Crystal	System	Method	Remark	Base-10 logarithm of the uptake rate on Cu(111) relative to SiO₂ at 150 °C
bare Cu(111) vs. a-SiO₂ (4.1 OH/nm²)	initial uptake of tetrakis(tert-butoxo)hafnium after the inhibitor acetic acid (100 Pa; a layer with a one-molecule gap in each cell wherever it stays), partial pressure of the precursor: 10 Pa	transition-state theory on rev-vdW-DF2//r²SCAN+rVV10 (no better than guessing on published processes)	this method missed its lab check on sticking probabilities; first steps on ideal surfaces, not a film's selectivity; one patch of a glass that a learned potential made; the slab has a lower form; this approach missed its lab check on selectivity; uptake on Cu(111) is rough; uptake on SiO2 may be too high	-21.9